1. Pb3I4Br2 [R-3m, rhombohedral], Bi on the Pb site (Bi_{Pb}): r2SCAN+rVV10, against HSE06's band edges distance of the deepest charge transition level from the closer band edge 0.65 eV, donor ionization energy 0.65 eV, defect acceptor level above the valence band edge 2.25 eV
2. HP-Bi2O3, interstitial H (H_{i}): r2SCAN, against HSE06's band edges distance of the deepest charge transition level from the closer band edge 0.04 eV, EC − ED 0.04 eV, Hi acceptor level above the VBM 2.59 eV
3. InSI [P21/c, monoclinic], interstitial H (H_{i}): r2SCAN+rVV10, against HSE06's band edges distance of the deepest charge transition level from the closer band edge 0.66 eV, EC − ED 0.66 eV, Hi acceptor level above the VBM 2.24 eV